DFT results

α-cristobalite SiO2(101) with 4.9 single silanols per nm², band of the torsion of OH bonded to Zr (one mode per cell) at the reacting site after the step Zr-O-H* + Hf(NMe2)4 → Zr-O-Hf(NMe2)3* + HNMe2 (earlier: ZrCl4 binds at O-H and loses Cl as HCl, then H2O replaces the grafted group's Cl with OH, releasing HCl (three times)), 1.6 nm² cell
functional: rev-vdW-DF2
remark: such values missed their lab check in r2SCAN+rVV10; the product may have lower forms; less sure, as it couples to atoms that were held
harmonic wavenumber: 338 cm-1